Simulation summary

Calculations on a neutral Sn-on-Si antisite defect in ordered Sn0.25Ge0.25Si0.5O2 (space group No. 81) (relative to the pure elements, supercell of 24 atoms) with LDA (remark: doubtful: it includes the strain energy of another functional's geometry) yield a defect formation enthalpy ΔHf of 4.8 eV.

Calculations on a neutral Zn-site vacancy (site 2 of 2) in Cd3HgZn2Te6 (cadmium mercury zinc telluride) (space group No. 6) (relative to the pure elements, supercell of 24 atoms) with mBEEF (remark: doubtful: it includes the strain energy of another functional's geometry) yield a defect formation enthalpy ΔHf of 2.5 eV.

Calculations on a neutral O vacancy (next to 2 Cu) in Ba3RuCu2O9 (space group P-3m1) (30-atom cell, from the pure elements) with PBEsol yield a defect formation enthalpy ΔHf of 0.7 eV.

Calculations on a neutral Ag-site vacancy (next to 6 Ag and 6 Al) in Ag-Al compound Ag5Al4 (space group No. 139) (27-atom host supercell, Al-rich regime) with HSE06 (remark: doubtful: it includes the strain energy of another functional's geometry) yield a defect formation enthalpy ΔHf of 0.5 eV.

With r2SCAN+SOC, we obtain for a neutral S-on-Te antisite defect (next to 2 Nb and 1 W) in a sheet of NbWS2Te2 (relative to the pure elements, supercell of 36 atoms) (remark: doubtful: it includes the strain energy of another functional's geometry) a defect formation enthalpy ΔHf of -1.2 eV.

Calculations on a neutral Pt-site vacancy in Sr-Rh-Pt compound Sr6RhPt (space group No. 163) (relative to the pure elements, supercell of 32 atoms) with PBEsol yield a defect formation enthalpy ΔHf of 1.6 eV.

Calculations on a neutral Ca vacancy in CaScCu2Ga2 (space group P-3m1) (36-atom cell, from the pure elements) with r2SCAN (remark: doubtful) yield a defect formation enthalpy ΔHf of 3.6 eV.

Calculations on a neutral Ba vacancy (5-fold site) in Ba4Ag2Ga (space group R-3m) (28-atom cell, from the pure elements) with HSE06 (remark: doubtful: it includes the strain energy of another functional's geometry) yield a defect formation enthalpy ΔHf of 1.3 eV.

Calculations on a neutral Te vacancy (next to 4 Hg) in CdHg2ZnTe4 (space group R3m) (32-atom cell, from the pure elements) with r2SCAN yield a defect formation enthalpy ΔHf of 1.7 eV.

Calculations on a neutral Pd vacancy (site 3 of 3) in Pd5Sn (space group Cmmm) (36-atom cell, Pd-rich) with MS-PBEl (remark: doubtful: it includes the strain energy of another functional's geometry) yield a defect formation enthalpy ΔHf of 1.3 eV.

Calculations on neutral C at an interstitial site in Ti-Pt-Cu compound Ti2PtCu (space group No. 123) (relative to the pure elements, supercell of 32 atoms) with r2SCAN yield a defect formation enthalpy ΔHf of -0.6 eV.

Calculations on a neutral Zn-on-Te antisite defect (site 2 of 5) in Zn6SeTe5 (space group No. 6) (relative to the pure elements, supercell of 24 atoms) with HSE06 (remark: doubtful: it includes the strain energy of another functional's geometry) yield a defect formation enthalpy ΔHf of 3.8 eV.

Calculations on a neutral Ag-on-Au antisite defect in Au-Ag-Al compound Au2AgAl (space group No. 123) (relative to the pure elements, supercell of 32 atoms) with PBEsol yield a defect formation enthalpy ΔHf of 0.3 eV.

Calculations on a neutral Cs vacancy in Cs2ZrCl6 (space group Fm-3m) (36-atom cell, from the pure elements) with MACE-MPA-0 (machine-learned potential) yield a defect formation enthalpy ΔHf of 3.8 eV.

With MACE-MPA-0 (machine-learned potential), we obtain for a neutral H interstitial in RbKSe5 (space group Cm) (28-atom cell, from the pure elements) a defect formation enthalpy ΔHf of -0.1 eV.

With r2SCAN, we obtain for a neutral Au-on-Sb antisite defect (next to 2 Co) in Co3AuSb12 (cobalt gold antimonide) (space group No. 148) (relative to the pure elements, supercell of 32 atoms) a defect formation enthalpy ΔHf of 0.8 eV.